* Rb2Pu2ZrSe6 (rubidium plutonium zirconium selenide) in #12: r2SCAN+rVV10 electrons per atom (filled shells, Rb 4p) 6.0, band centre from the valence band top (filled shells, Rb 4p) -11.61 eV, electrons per atom (filled shells, Pu 6d) 2.0, electrons per atom (filled shells, Pu 5f) 5.3, band centre from the valence band top (filled shells, Pu 5f) -0.87 eV, electrons per atom (filled shells, Zr 4d) 2.6
* Cr2PdC in R3m: r2SCAN log moment slope with log volume 1.25, hydrostatic bulk modulus 155 GPa
* La3GaTe2 (lanthanum gallium telluride) in #70: r2SCAN+rVV10 states at Fermi level with spin-orbit coupling 0.29 per eV per atom
* intermetallic RhPdAl2 in #123: r2SCAN field gradient Vzz (Rh) 2.74 ×10²¹ V/m², field gradient's asymmetry (Rh) 0.00, field gradient Vzz (Pd) 0.93 ×10²¹ V/m², field gradient's asymmetry (Pd) 0.00, quadrupole coupling size (Pd) 14.9 MHz, highest NQR line (Pd) 4.46 MHz
* Na8VAs4 (sodium vanadium arsenide) in #227: r2SCAN states at the Fermi level 0.17 per eV per atom
* Ba2Zn4In3Ge (barium zinc indium germanide) in #115: r2SCAN nearest neighbours (Zn–Ge) 2.75 Å, nearest neighbours (Zn–In) 2.75 Å, nearest neighbours (Ba–Zn) 3.56 Å
* LiCd2InS4 in Cm: r2SCAN shifted to the HSE06 gap refractive index at long wavelengths 2.22, electronic permittivity 4.93, refractive index at 589 nm 2.36, birefringence at long wavelengths 0.030, birefringence at 589 nm 0.033, onset of direct absorption at 1 per μm 2.43 eV
* intermetallic Sc5MgZn4 in #123: r2SCAN shear modulus 39.0 GPa, Young's modulus 99.1 GPa, Poisson ratio 0.27, density 4.36 g/cm³, hydrostatic bulk modulus 70.8 GPa, universal anisotropy index 3.1